{"formula": "S2YbZn", "sg": "R-3m, No. 166", "xc": "LAK", "remark": "4f levels left out", "computed bandgap [eV]": 3.0}
{"formula": "Al2InN3", "sg": "Immm, No. 71", "xc": "LAK", "computed bandgap [eV]": 3.6}
{"formula": "rutile titania", "sg": "P4_2/mnm, No. 136", "case": "uniaxially strained by +3% along [110]", "xc": "PBE", "computed bandgap [eV]": 1.9, "expt.": "unstrained TiO2 (rutile, P42/mnm): band gap = 3.0 eV"}
{"formula": "indium vanadate (InVO4)", "sg": "P-42_1m, No. 113", "xc": "PBE0", "computed bandgap [eV]": 2.9}
{"formula": "Ge4LiNa3", "sg": "Pnma, No. 62", "xc": "HSE06", "computed bandgap [eV]": 1.5}
{"formula": "alpha-titanium aluminum carbide 312", "xc": "r²SCAN+SOC", "computed bandgap [eV]": 0.0, "expt.": "band gap = 0 eV (MAX phase, a metal, no gap)"}
{"formula": "BaO6PbSn2", "sg": "Pmm2, No. 25", "xc": "HSE06@PBE", "computed bandgap [eV]": 2.7}
{"formula": "AlB5N4P2", "sg": "Cm, No. 8", "case": "at 4 GPa", "xc": "PBE0@PBE", "computed bandgap [eV]": 1.9}